GGA-PBEsol predicts that Bi3As5 in R3m, #160 has a lattice constant a of 8.218 Å, a c lattice constant of 10.72 Å, a theoretical density of 7.955 g/cm^3, a mean NN distance of 2.665 Å, a shortest bond length from Bi to its first coordination sphere of 2.799 Å and a longest Bi bond length in the first coordination shell of 3.158 Å.
GGA-PBEsol gives ZrNbCN in P4/mmm a lattice constant a of 3.206 Å, a c lattice constant of 4.478 Å, a theoretical density of 7.584 g/cm^3, a mean NN distance of 2.239 Å, a shortest bond length from Nb to its first coordination sphere of 2.239 Å and a longest Nb bond length in the first coordination shell of 2.267 Å.